Simulation summary

With LDA, we obtain for Ga(In) (site 8 of 8) in ordered InAs0.625Sb0.375 in Pm (on 1 of 16 sublattice sites) (remark: doubtful: it includes the strain energy of another functional's geometry) a substitution energy E_sub of -0.03 eV. With r2SCAN, we obtain for the (110) surface plane of ruthenium palladium silicide Ru4PdSi5 in P4/mmm (thickness t = 6.2 Å) a surface energy γ of 1.44 J/m². With PBEsol, we obtain for Mn2VGeN in I4/mcm a density of states N(E) averaged over approximately E_F ± 0.4 eV of 0.868 states/eV per atom, a spin polarisation near the Fermi level of -32.50 % and a largest local magnetic moment (spin contribution) of 1.264 Bohr magnetons. Calculations on Sb(P) (next to 3 Cu and 6 Mn) in lanthanum copper manganese phosphide La2Cu9Mn3P7 in P-6 (on 1 of 14 sublattice sites) with PET-OMat-S (machine-learned potential) (remark: not the ground state) yield a substitution energy E_sub of 1.26 eV. With rVV10, we obtain for the (100) surface plane of antimony oxysulfide in Cmc2_1 (thickness t = 3.9 Å) (remark: doubtful: the cells may differ in a second way, such as a distortion that only some of them made, so their differences needn't come from the stated change) a calculated smallest direct gap of 1.520 eV. Calculations on the (001) surface of CuZrF6 in C2/m (12.4 Å film) with r2SCAN+rVV10 yield an E_vac − E_CBM of 7.18 eV. With r2SCAN, we obtain for the (110) surface plane of Zr-Nb-Zn compound Zr4NbZn5 in P4/mmm (thickness t = 9.5 Å) an average nearest-neighbour interatomic distance of 2.730 Å, a film thickness (nucleus to nucleus) of 7.683 Å and a shortest nearest-neighbor distance of 2.491 Å. Calculations on Hf2Zr2Ta3NbSn4 in C2 with PBEsol (remark: doubtful: the cell and its end members may not have kept one structure) yield a formation energy referenced to the I4mm phases of HfZrNb2Sn2 and HfZrTa2Sn2 of 0.151 meV per atom. With MACE-MPA-0 (machine-learned potential), we obtain for the (100) surface plane of Ag-Sn compound Ag3Sn in Imm2 (thickness t = 9.4 Å) a surface energy γ of 0.57 J/m². With LDA, we obtain for Ti substituting for Zr (17-fold site) in Zr5CoSb3 in P63/mcm (1 in 20) a density of states N(E) averaged over approximately E_F ± 0.4 eV of 0.737 states/eV per atom. With r2SCAN+SOC, we obtain for Sb(Se)^0 in AgCu2SbSe4 in I-42m (periodic cell with 32 atoms) a density of states N(E) averaged over approximately E_F ± 0.4 eV of 0.323 states/eV per atom. Calculations on the barium strontium calcium oxide BaSr2CaO4 in P4/mmm with rigid-ion Morse (force field) yield a polycrystalline shear modulus in the Voigt-Reuss-Hill approximation of 39.93 GPa, a VRH Young's modulus of 101.5 GPa, a highest zone-center phonon frequency of the computed cell of 479.2 cm⁻¹, a Poisson's ratio (Voigt–Reuss–Hill average) of 0.271, a longitudinal wave speed c_L in a polycrystal of 5.031 km/s and a S-wave velocity of the polycrystalline material of 2.822 km/s. With r2SCAN, we obtain for the (100) surface plane of NaLiSeO4 in I-4 (thickness t = 13.2 Å) a surface energy γ of 0.36 J/m². Calculations on O(i)^0 in MgCdSTe in I2_12_12_1 (periodic cell with 32 atoms) with r2SCAN+rVV10 yield a calculated width of the largest electronic gap close to E_F of 1.785 eV and a calculated gap between the highest occupied and lowest unoccupied levels of 1.785 eV. Calculations on KGeF2I in P2_1/m with SevenNet-0+D3(BJ) (machine-learned potential) (remark: doubtful: it relaxed to a cell whose proportions differ from the given one's by over 8%) yield a ΔH_f of -2.05 eV atom⁻¹. With SevenNet-0 (machine-learned potential), we obtain for Y5ZrN6 in C2/m a polycrystalline shear modulus in the Voigt-Reuss-Hill approximation of 92.45 GPa, a VRH Young's modulus of 231.8 GPa, a Poisson's ratio (Voigt–Reuss–Hill average) of 0.254, a longitudinal wave speed c_L in a polycrystal of 6.839 km/s, a S-wave velocity of the polycrystalline material of 3.930 km/s and a Debye temperature from elastic wave velocities of 535.0 K. Calculations on Y3AsS2 in Immm with SevenNet-l3i5 (machine-learned potential) yield a ΔH_f of -1.90 eV atom⁻¹. Calculations on the (010) surface plane of yttrium chromium manganese oxide Y2CrMnO6 in P2_1/c (thickness t = 8.5 Å) with r2SCAN+rVV10 (remark: not the ground state) yield a net magnetic moment μ of 0.70 μ_B/atom. Calculations on Ti(Ta) in D022 TaPd3 (on 1 of 9 sublattice sites) with r2SCAN yield a substitution energy E_sub of -0.70 eV. Calculations on the (010) surface plane of chromium gallium antimonide CrGa2Sb2 in Ibam (thickness t = 11.7 Å) with PBEsol yield a work function Φ of 4.50 eV. Calculations on V(Ac)^0 in a sheet of AcFBrI (periodic cell with 36 atoms) with r2SCAN (remark: doubtful) yield an E_vac − E_CBM of 6.00 eV. Calculations on the calcium magnesium platinum phosphide Ca2MgPt7P3 in I-4m2 with r2SCAN+rVV10 yield a density of states N(E) averaged over approximately E_F ± 0.4 eV of 0.303 states/eV per atom. With r2SCAN+rVV10, we obtain for the (001) surface plane of nickel diantimonide in Pa-3 (thickness t = 6.2 Å) (remark: doubtful) a work function Φ of 4.54 eV. Calculations on the (10-10) surface plane of Mn-Al compound MnAl5 in P-62m (thickness t = 8.1 Å) with r2SCAN yield an average nearest-neighbour interatomic distance of 2.542 Å, a film thickness (nucleus to nucleus) of 6.607 Å and a shortest nearest-neighbor distance of 2.524 Å.